DFT results

Formula	Symmetry	System	Method	HSE06 starting-point band gap for G0W0 [eV]
MnSiN2	Pna21	start: HSE06	DFT (HSE06)	3.87
CuCrF6	R-3	start: HSE06	DFT (HSE06)	1.72
NiMn(CO3)2	R-3	start: HSE06	DFT (HSE06)	4.56
Co3F8	C2/m	start: HSE06	DFT (HSE06)	2.02
ZnMn2OF4	Imm2	start: HSE06	DFT (HSE06)	3.65
CrSbO4	I41md	start: HSE06	DFT (HSE06)	2.76
MnF3	C2/c	-	DFT (HSE06)	2.38
Li4CoTeO6	C2	-	DFT (HSE06)	3.91